the reaction MoI4(g) + Si3H8(g) → MoSi2(s) + SiI4(g) + 4 H2(g) by CCSD(T) with measured sublimation enthalpies and rev-vdW-DF2's formation energy of the solid => ΔH(298 K) of reaction -4.74 eV
reaction Rh(acac)(CO)2(g) + 6 HCOOH(g) → Rh(s) + 13 CO(g) + 13/2 H2(g) + 3 H2O(g), acac: acetylacetonate by ωB97M-V with measured sublimation enthalpies (remark: this method missed its lab check) => ΔH(298 K) of reaction 8.04 eV
MoCl4 (g) + 4 BH3 (g) = Mo (s) + 4 BH2Cl (g) + 2 H2 (g) by ωB97M-V with measured sublimation enthalpies (remark: this method missed its lab check) => ΔH(298 K) of reaction -4.12 eV
reaction NbI5(g) + 2 SiCl4(g) + 13/2 H2(g) → NbSi2(s) + 8 HCl(g) + 5 HI(g) by ωB97M-V with measured sublimation enthalpies and rev-vdW-DF2's formation energy of the solid (remark: this method missed its lab check) => ΔH(298 K) of reaction 6.04 eV
reaction 1/2 [NiCl2]2(g) + 3 SiH4(g) → NiSi2(s) + SiCl2(g) + 6 H2(g) by ωB97M(2) with measured sublimation enthalpies and rev-vdW-DF2's formation energy of the solid (remark: the same calculation in ωB97M-V missed its lab check) => ΔH(298 K) of reaction -1.82 eV
reaction Ru(CH2CHCH2)2(cod)(g) + 3/2 (CH3)3CNH2(g) → Ru(s) + 37/6 CH3CHCH2(g) + 3/2 HCN(g), cod: 1,5-cyclooctadiene by CCSD(T) with measured sublimation enthalpies => ΔH(298 K) of reaction 3.04 eV
reaction Ti(C6H6)2(g) + 9/2 [AlH(CH3)2]2(g) → Al3Ti(s) + 6 Al(CH3)3(g) + 2 C6H6(g) + 9/2 H2(g) by CCSD(T) with measured sublimation enthalpies and rev-vdW-DF2's formation energy of the solid => ΔH(298 K) of reaction 1.43 eV
reaction 4 AlH3(N(CH3)3)(g) + NiCp(NO)(g) → NiAl3(s) + AlCp(g) + 4 N(CH3)3(g) + 7/2 H2(g) + NH3(g) + H2O(g) by ωB97M-V with measured sublimation enthalpies and rev-vdW-DF2's formation energy of the solid (remark: this method missed its lab check) => ΔH(298 K) of reaction -4.99 eV
reaction Ni(CH2CHCH2)Cp(g) + 1/3 Si3H8(g) → NiSi(s) + 8/5 CpH(g) + 23/15 H2(g) by CCSD(T) with measured sublimation enthalpies and rev-vdW-DF2's formation energy of the solid => ΔH(298 K) of reaction -1.22 eV
reaction Ir(C2H4)2Cp(g) + AlI3(g) + 1/2 H2(g) → IrAl(s) + CpH(g) + 2 C2H4(g) + 3/2 I2(g) by CCSD(T) with measured sublimation enthalpies and rev-vdW-DF2's formation energy of the solid => ΔH(298 K) of reaction 1.57 eV
the reaction 2 Ni(acac)2(g) + 7 Al(CH3)3(g) + 4 H2(g) → Ni2Al3(s) + 4 AlH2(acac)(g) + 21 CH3(g), acac: acetylacetonate by ωB97M(2) with measured sublimation enthalpies and rev-vdW-DF2's formation energy of the solid (remark: the same calculation in ωB97M-V missed its lab check) => ΔH(298 K) of reaction 28.89 eV
reaction 2 Ni(PF3)4(g) + SiCl4(g) + 2 H2(g) → Ni2Si(s) + 8 PF3(g) + 4 HCl(g) by ωB97M-V with measured sublimation enthalpies and rev-vdW-DF2's formation energy of the solid (remark: this method missed its lab check) => ΔH(298 K) of reaction 3.44 eV
the reaction 3 Mo(C6H6)2(g) + SiH3CH3(g) → Mo3Si(s) + 37/6 C6H6(g) + 5/2 H2(g) by ωB97M(2) with measured sublimation enthalpies and rev-vdW-DF2's formation energy of the solid (remark: the same calculation in ωB97M-V missed its lab check) => ΔH(298 K) of reaction -4.49 eV
reaction 13 Al(CH3CH(CH2)CH3)3(g) + 3 TiBr4(g) → Ti3Al(s) + 12 Al(CH3CH(CH2)CH3)2Br(g) + 15/2 CH3CH(CH3)CH3(g) + 15/2 CH3C(CH2)CH3(g) by ωB97M(2) with measured sublimation enthalpies and rev-vdW-DF2's formation energy of the solid (remark: the same calculation in ωB97M-V missed its lab check) => ΔH(298 K) of reaction -2.35 eV
reaction 2 Ta(CH3)3Cl2(g) + 26/7 [AlH(CH3)2]2(g) → Ta2Al(s) + 17/7 Al(CH3)3(g) + 43/14 Al(CH3)2Cl(g) + 13/14 AlH(CH3)Cl(g) + 13/2 CH4(g) by ωB97M-V with measured sublimation enthalpies and rev-vdW-DF2's formation energy of the solid (remark: this method missed its lab check) => ΔH(298 K) of reaction -5.43 eV
reaction CoCl2(g) + H2O(g) → Co(s) + 1/2 O2(g) + 2 HCl(g) by ωB97M(2) with measured sublimation enthalpies (remark: the same calculation in ωB97M-V missed its lab check) => ΔH(298 K) of reaction 1.61 eV
reaction Ir(EtCp)(cod)(g) + 9/4 (CH3)3CNH2(g) → Ir(s) + 87/8 C2H4(g) + 9/4 HCN(g), cod: 1,5-cyclooctadiene by ωB97M-V with measured sublimation enthalpies (remark: this method missed its lab check) => ΔH(298 K) of reaction 10.66 eV
reaction 3 Rh(Me-amd)(CO)2(g) + 4/3 Si3H8(g) → Rh3Si4(s) + 3/2 CH3CHNCH3(g) + 3/2 CH3NCCH2(g) + 3 HCN(g) + 6 CO(g) + 25/3 H2(g), Me-amd: N,N'-dimethylacetamidinate by ωB97M-V with measured sublimation enthalpies and rev-vdW-DF2's formation energy of the solid (remark: this method missed its lab check) => ΔH(298 K) of reaction 0.72 eV
reaction TiCpCl3(g) + 21/4 SiH3Cl(g) → TiSi2(s) + CpH(g) + 7/4 SiHCl3(g) + 3/2 SiCl2(g) + 13/2 H2(g) by ωB97M(2) with measured sublimation enthalpies and rev-vdW-DF2's formation energy of the solid (remark: the same calculation in ωB97M-V missed its lab check) => ΔH(298 K) of reaction 2.10 eV
the reaction WCl6(g) + 2 SiCl4(g) + 7 H2(g) → WSi2(s) + 14 HCl(g) by ωB97M-V with measured sublimation enthalpies and rev-vdW-DF2's formation energy of the solid (remark: this method missed its lab check) => ΔH(298 K) of reaction 4.64 eV
the reaction 5 TaF5(g) + 37/4 SiCl4(g) + 37/2 H2(g) → Ta5Si3(s) + 25/4 SiF4(g) + 37 HCl(g) by CCSD(T) with measured sublimation enthalpies and rev-vdW-DF2's formation energy of the solid => ΔH(298 K) of reaction 14.78 eV
the reaction 2 Rh(CH2CHCH2)(CO)2(g) + 5 Al(CH3)3(g) → Rh2Al5(s) + 21/2 C2H2(g) + 4 CO(g) + 17 H2(g) by ωB97M-V with measured sublimation enthalpies and rev-vdW-DF2's formation energy of the solid (remark: this method missed its lab check) => ΔH(298 K) of reaction 23.57 eV
reaction 2 Co(CH2CHCH2)(CO)3(g) + 1/2 Si2Cl6(g) + 5/2 H2(g) → Co2Si(s) + 3/2 CH3CHCH2(g) + 3/4 C2H4(g) + 6 CO(g) + 3 HCl(g) by ωB97M(2) with measured sublimation enthalpies and rev-vdW-DF2's formation energy of the solid (remark: the same calculation in ωB97M-V missed its lab check) => ΔH(298 K) of reaction 7.72 eV
reaction 1/2 [Ta(CH3O)5]2(g) + 14 AlH(CH3)2(g) → Al3Ta(s) + 5 Al(CH3O)(CH3)2(g) + 6 Al(CH3)3(g) + 7 H2(g) by ωB97M(2) with measured sublimation enthalpies and rev-vdW-DF2's formation energy of the solid (remark: the same calculation in ωB97M-V missed its lab check) => ΔH(298 K) of reaction -6.66 eV